DFT results

Compound; Case; Theory; Remark; Fluorine–carbon separation in the transition state for the bond that breaks [angstrom]; Lower limit of the transition-state imaginary vibrational frequency [1/cm]
clean (10-10) facet of AlN; etch step CH2F2(g) → CH2 (on 1 N) + 2 F (each on 1 Al), with the surface's Al-N formed, and Al-N parted (CH2F2 breaking its C-F bond), computational cell spanning 0.93 nm² in the surface plane; r²SCAN+rVV10; crowded by its periodic images; 1.99; 216
unpassivated β-Ga2O3 (010) surface; etch step CHF3(g) → CF2 (near the surface, with no covalent bond to it) + F (on 2 Ga) + H (on 1 O) (CHF3 breaking its C-F bond), computational cell spanning 1.37 nm² in the surface plane; r²SCAN+rVV10; "other bonds change too; the surface is metastable, as it has a lower form"; 1.94; 301
clean (110) facet of GaAs; etch step CH2F2(g) → CH2F (on 1 As) + F (on 1 Ga) (CH2F2 breaking its C-F bond), computational cell spanning 1.35 nm² in the surface plane; r²SCAN+rVV10; -; 1.87; 438